DFT results

formula & case & functional & average distance between Co and the ligand's coordinating N [Å] & average cobalt–water bond length [Å] & number of H-bonds donated to outer-shell waters & number of hydrogen bonds donated to the solute by outer-shell water molecules \\
\hline
[Co(C2H3N)(H2O)5]²⁺(aq) & octahedral, quartet, ligand bound by 1 N; ligand, in any protonation state: acetonitrile & B3LYP-D4/C-PCM with 12 explicit outer waters & 2.098 & 2.142 & 9 & 4 \\